First-principles data

HSE06-D3(BJ)//r2SCAN+rVV10 run on α-cristobalite SiO₂(101) slab with 4.9 single Si–OH groups per square nanometer of surface, reaction O-Pd(acac)* + H2 → O-PdH* + Hacac (co-reactant's ligand exchange; following O-H* + Pd(acac)2 → O-Pd(acac)* + Hacac; the grafted Pd is bonded to one O and one OH of the surface), calculated in a cell of 1.63 square nanometers finished: calculated band gap of the thin slab before the reaction step (surface states included) = 4.13 eV, E_HOMO − E_vac of the slab before the reaction step = -6.68 eV, position of the initial slab's lowest empty electronic state relative to E_vac = -2.55 eV, calculated gap between the highest occupied and lowest unoccupied levels of the thin slab at the transition state (surface states included) = 2.78 eV, calculated thin-slab E_g including surface states after reaction and desorption of any gaseous byproduct = 4.54 eV, top of the slab's occupied states referenced to vacuum after the step once any gaseous product has left = -7.00 eV
DD-PBE0 on HSE06 geometries run on polar orthorhombic hafnium(IV) oxide [No. 29], defect pair of Y substituting for Hf and Y substituting for Hf (Y_Hf–Y_Hf), charge -1, spin 1/2, about C1 symmetry, nucleus: Hf with 7 O at 2.03 to 2.28 Å, 4.51 Å from the atom with the most spin (remark: this charge is never the stable one; the electron may be partly the host's own) finished: Voronoi spin population of the atom = 0.002 electrons
RPBE + transition-state theory with r2SCAN vibrations run on iridium monosilicide [No. 62], Ir-site vacancy (V_Ir) (remark: the same calculation in r2SCAN missed its lab check on diffusion in compounds; the perfect crystal would probably distort at 0 K; a lower path may exist; the crystal distorts easily, so it may depend on the cell) finished: log10 D_d ∥ a (defect diffusivity in cm²/s, T = 300 °C) = -24.9
r2SCAN ΔSCF run on 2H-aluminium nitride, defect pair of Mg substituting for Al and S substituting for N (Mg_Al–S_N), charge 0, atom: S with 3 Al at 2.19 Å and 1 Mg at 2.34 Å, part of the defect (remark: such values missed their lab check, which had only other elements) finished: S 2p BE shift referenced to the sulfur-on-nitrogen defect with charge +1 = -0.79 eV, initial-state S 2p binding-energy shift with respect to the S_N defect with charge +1 = -0.82 eV, final-state screening term in ΔE_B(S 2p) relative to S_N(q = +1) = 0.03 eV
rev-vdW-DF2 run on a single S adatom on monolayer 1T-HfS2 (remark: not checked against measurements) finished: adsorption energy relative to the free atom (negative = bound) = -2.250 eV
r2SCAN ΔSCF on r2SCAN+rVV10 geometries run on hydroxylated monoclinic ZrO₂ (1̄11) facet with 4.5 μ-OH groups per nm², C atom (bonded to 2 C and F) of intact adsorbed hexafluorobutadiene, adsorbed at a surface density of 0.75 × 10¹⁴ per cm² (remark: its lab check passed, but had no case like this) finished: C 1s binding energy (referenced to the vacuum level of the adsorbate-free surface, calibrated to one measured line) = 291.78 eV
r²SCAN run on diantimony tritelluride, recoil event initiated on the tellurium sublattice, tetradymite structure, primary knock-on atom coordinated by 3 Sb, 140-atom simulation cell at 0 K with the r2SCAN+rVV10 lattice, Miller-Bravais recoil direction [0.93 -1 0.07 0.06], 19° from the nearest bond direction, straight-line path passing 1.0 Å from the Sb atom 2.8 Å ahead, single 18.8 eV recoil event (remark: not checked against measurements) finished: stored defect energy after relaxation = 3.43 eV
r2SCAN+rVV10 run on single Nb adatom on Mo(110)-(2×1)-O with 0.5 ML of O in threefold hollow sites, reacted surface configurations included (remark: this method missed its lab check; it reacts with the surface, and a lower structure may well be missing) finished: binding energy relative to the free atom (positive = bound) = 5.49 eV
PBEsol run on elemental ruthenium [No. 194], As randomly substituted for Ru, 3.1 for every 100 atomic sites of the perfect crystal finished: typical As–As NN distance = 3.78 Å, typical nearest-neighbor distance from As to Ru = 2.62 Å, typical Ru–Ru NN distance = 2.61 Å
HSE06 on r2SCAN geometries run on amorphous In-Ga-Zn-O (In:Ga:Zn = 1:2:1), Ga atom (bonded to 4 O; 3.13 Å from the defect) at an O vacancy holding two H (charge 0; as two H on metals; the missing O was bonded to 2 Ga and 1 Zn; nearest metals Ga at 1.7 Å, Zn at 2.6 Å, Ga at 2.6 Å, Ga at 3.1 Å and Ga at 3.1 Å) (remark: such values missed their lab check; a learned potential made the glass; includes a lasting rearrangement of the glass) finished: ⁷¹Ga C_Q = 8.3 MHz
r2SCAN on r2SCAN+rVV10 geometries run on fluorine-passivated Si(100)-2×1 surface with a single F on every dimer atom, surface Si atom (bonded to H and 3 Si; 1.5 Å below the adsorbate-free surface's top heavy atom) beside reacted SiH3(NiPr2) (split into C6H16FNSi (with F from the slab, with no bond to the surface) and H (on Si)), adsorbed at a surface density of 0.85 × 10¹⁴ per cm² (remark: other products may be lower; less sure, as electrons probably drifted into a level that the hole pulls down) finished: net Bader charge of the core-ionized silicon atom, core-hole charge included = -0.70 e
TASK run on Mo_Al substitutional defect near the interface of amorphous Al₂O₃ on 1L MoS₂, d = 2.9 Å from interface 1 into a-Al₂O₃, local coordination 4 × O (remark: one site in one model; not converged with the cell's size; the same calculation in HSE06 missed its lab check) finished: effective U for charge state +2 = 1.30 eV
rev-vdW-DF2 run on β-Si₃N₄(0001) with 6.0 NH₂/nm² and 6.0 NH/nm², band of the scissor of NH2 bonded to Ru and Si (one mode per cell) at the reacting site after the step Ru(chd)(CO)3 → Ru(chd)(CO)2* + CO (chd = 1,3-cyclohexadiene), cell covering 1.5 square nanometres (remark: not checked against measurements; the product may have lower forms) finished: out-of-plane IR intensity per cell = 2.3 km/mol
HSE06 run on carbon [No. 227], substitutional Cl (Cl_C), net spin moment: 2 μB for charge +1, 3 μB for charge 0 (remark: the spin is unsure; such values missed their lab check) finished: Franck–Condon relaxation energy in charge state +1 after a vertical transition from charge state 0 = 0.74 eV, Huang–Rhys factor S for relaxation in charge state +1 from the geometry of charge state 0 = 12, effective vibrational quantum ħΩ at charge +1 along the generalized coordinate Q between charge states +1 and 0 = 63 meV, Franck–Condon relaxation energy in charge state 0 after a vertical transition from charge state +1 = 0.82 eV, Huang–Rhys factor S for relaxation in charge state 0 from the geometry of charge state +1 = 13, effective vibrational quantum ħΩ at charge 0 along the generalized coordinate Q between charge states +1 and 0 = 65 meV
LAK on r2SCAN geometries run on indium zinc oxide (amorphous, 1 In per 5 Zn), O atom (bonded to 4 Zn; 3.22 Å from the defect) at an O vacancy (charge +2; the missing O was bonded to 4 Zn; nearest metals Zn at 2.0 Å, Zn at 2.1 Å, Zn at 2.3 Å, Zn at 2.5 Å and Zn at 3.3 Å) (remark: such values missed their lab check; a learned potential made the glass; includes a lasting rearrangement of the glass) finished: ¹⁷O quadrupole coupling constant (C_Q) = -2.08 MHz
harmonic transition-state theory on optB88-vdW//rev-vdW-DF2 run on reaction Rh(hfac)(CO)2* → Rh(CO)2* + hfac* on Rh(111) precovered with 2.5 I per nm², 1.57 nm² cell, hfac: hexafluoroacetylacetonate (remark: the same calculation in rev-vdW-DF2 missed its lab check on clean surfaces' barriers; a ligand is bound by another atom than usual; the barrier may be too high, as the path starts above the reactants' lowest state) finished: log10 of the reverse rate constant in s⁻¹ at 300 °C, per site at unit coverages = 4.9
HSE06 run on indium gallium zinc oxide [No. 10], W substituting for In (W_In), Ga and Zn ordered in rows, charge +1, spin 1, on the In site with 6 O at a mean 2.19 Å, about C2h symmetry, nucleus: O with 1 Ga at 1.95 Å and 3 In at 2.20 to 2.24 Å, 3.99 Å from the atom with the most spin, mean of 2 alike (remark: sensitive to the k-mesh) finished: ¹⁷O A_iso = -3.84 MHz, anisotropic ¹⁷O hyperfine coupling constant b (A∥ = a + 2b) = 0.40 MHz, ¹⁷O quadrupole coupling constant = -1.66 MHz, η_EFG = 0.10, Voronoi spin population of the atom = 0.009 electrons, atomic s spin population ρ_s (PAW sphere) = 0.001 electrons
HSE06 run on V_O–F pair near the monoclinic HfO₂(001)/amorphous SiO₂ heterointerface, 0.5 Å from interface 2 in m-HfO₂ (remark: one site in one model) finished: total spin magnetization in charge state -2 = 1 Bohr magnetons, nearest-neighbor distance of the F atom, to Hf, charge state -2 = 2.091 Å, net atomic charge on the F atom from IAO population analysis, charge state -2 = -0.48 e, max. Hirshfeld spin per atom (Si, q = -2) = 0.47 Bohr magnetons
r²SCAN run on amorphous In-Ga-Zn oxide (In:Ga:Zn = 3:1:1), In atom (neighbours O at 2.02, 2.05, 2.07 and 2.16 Å; nearest metal Zn at 2.84 Å; 2.59 Å from the defect) at an O vacancy (charge +2; the missing O was bonded to 3 In and 1 Zn; nearest metals In at 2.5 Å, In at 2.6 Å, Zn at 2.7 Å, In at 2.9 Å and In at 3.4 Å) (remark: such values missed their lab check, which had only other elements; a learned potential made the glass; the sign means little, as η is near 1) finished: ¹¹⁵In C_Q = -247 MHz, quadrupolar asymmetry = 0.94
LAK on r2SCAN geometries run on indium gallium oxide (amorphous, 3 In per 1 Ga), O atom (bonded to 1 In and 2 Ga at 1.82 to 2.14 Å), pristine, quenched model 7 (remark: such values missed their lab check; a learned potential made the glass) finished: ¹⁷O quadrupole coupling constant (C_Q) = 4.47 MHz
rev-vdW-DF2 run on adsorbate-free Ir(111), band of the skeletal bend at CH bonded to two C and Ir (mixed with the symmetric Ir-C stretch of CH bonded to two C and Ir; the 4th highest in wavenumber of 4 such; 2 modes per cell) at the reacting site after the step RuCp2 → Ru(C5H5)* + C5H5*, cell covering 1.0 square nanometres (remark: not checked against measurements; the product may have lower forms) finished: out-of-plane IR intensity per cell = 0.0 km/mol
PBE0-D3(BJ)/SMD//B3LYP-D4 run on HF-driven aqueous cleavage of the Si-N bond in the Si-rich SiN_x model cluster Si(SiH₃)₂(NH₂)-NHSiH₃, explicit solvation by 3 further H2O, 1 mol dm⁻³ etchant, by an associative mechanism (remark: this method missed its lab check; no saddle was found, so a constrained structure stands in for it; in ωB97M-V/SMD it lies below a neighboring minimum, so is no barrier from that side) finished: Gibbs free energy of TS3 (Si-N bond cleavage) relative to the separated reactants at 25 °C = 0.7 kJ mol⁻¹
rev-vdW-DF2 run on the reaction cyclo[CCHCHCHCH]* → cyclo[CCCHCHCH]* + H* on Si/Ti-terminated Ti5Si3(0001) (remark: the program warned about an electronic state) finished: length of the breaking C-H bond in the transition state = 1.44 Å, TS imaginary mode frequency with a frozen slab (absolute value) = 971 1/cm, ZPE correction to E_a,fwd = -0.13 eV
r2SCAN+rVV10 run on isolated slab with 2 metal-atom layers built from bulk P42/nmc Hf₀.₅Zr₀.₅O₂ in the (110) orientation, hkl referred to a 3.6×3.6×5.2 Å cell, Hf/Zr alternating planes, in-plane cell optimized but areas taken as cut, clean surfaces (remark: not checked against measurements; the film left that phase as it relaxed, and what it became depends on the search) finished: surface excess energy per unit area relative to the parent crystal, averaged over both sides = 0.969 J/m2, E_rel (reference: bulk monoclinic P21/c) = 888.0 meV per cation, magnitude of the vacuum potential step across the slab = 0.00 eV